Q: What does hybrid DFT (HSE06) give for interstitial H in P2S7 (P21/c)?
A: The transition level above valence band (+1/-1) is 1.63 eV and the transition level below conduction band (+1/-1) is 1.33 eV.

Task: estimate the r2SCAN with HSE06 band edges result for Na replacing Ga in monoclinic gallium oxide (site 4i at 0.34 0 0.19) (remark: further charges may be stable).
Answer: transition level above valence band (-1/-2) 1.91 eV and transition level below conduction band (-1/-2) 2.27 eV

Q: What does hybrid DFT (HSE06) give for a native O interstitial in Ba4Zr3O10 (I4/mmm)?
A: The transition level above valence band (0/-2) is 2.50 eV and the transition level below conduction band (0/-2) is 2.18 eV.

Q: What does hybrid DFT (HSE06) give for interstitial H in T-yttrium niobate (remark: further charges may be stable)?
A: The transition level above valence band (+1/-1) is 4.13 eV and the transition level below conduction band (+1/-1) is 1.32 eV.

Task: estimate the hybrid DFT (HSE06) result for interstitial Sc in CaSc2S4 (Pnma) (remark: further charges may be stable).
Answer: transition level above valence band (+3/+2) 1.61 eV, transition level below conduction band (+3/+2) 0.66 eV, transition level above valence band (+2/+1) 2.07 eV and transition level below conduction band (+2/+1) 0.20 eV

Task: estimate the r2SCAN+rVV10 with HSE06 band edges result for interstitial H in Mg4TeSe2S (P-4m2).
Answer: transition level above valence band (+1/-1) 1.17 eV and transition level below conduction band (+1/-1) 1.69 eV

Q: What does hybrid DFT (HSE06) give for a native F interstitial in Rb2PdF6 (Fm-3m)?
A: The transition level above valence band (0/-1) is 3.42 eV and the transition level below conduction band (0/-1) is 1.19 eV.

Q: What does hybrid DFT (HSE06) give for N on O's site in Mg2TiO4 (P4122) (site 8d at 0.26 0.48 0.98) (remark: further charges may be stable)?
A: The transition level above valence band (+3/+2) is 1.31 eV, the transition level below conduction band (+3/+2) is 3.92 eV, the transition level above valence band (+2/+1) is 1.83 eV, the transition level below conduction band (+2/+1) is 3.40 eV, the transition level above valence band (+1/0) is 1.90 eV and the transition level below conduction band (+1/0) is 3.33 eV.

Task: estimate the hybrid DFT (HSE06) result for Si replacing Al in GaAl2P3 (Cc) (site 4a at 0.5 0.08 0.5).
Answer: transition level above valence band (+1/0) 2.24 eV and transition level below conduction band (+1/0) 0.05 eV

Q: What does r2SCAN with HSE06 band edges give for Sb on Mo's site in MoO3 (Pna21)?
A: The transition level above valence band (+3/+2) is 0.01 eV and the transition level below conduction band (+3/+2) is 3.07 eV.

Q: What does DD-RSH-CAM give for interstitial H in ordered SnTe0.5S1.5 (C2/m)?
A: The transition level above valence band (+1/0) is 1.20 eV and the transition level below conduction band (+1/0) is 0.03 eV.

Q: What does PBE0 give for Lu on Hf's site next to interstitial Cu in monoclinic HfO2 (P21/c)?
A: The transition level above valence band (+2/+1) is 1.22 eV, the transition level above valence band (+1/0) is 3.06 eV and the transition level above valence band (0/-2) is 5.42 eV.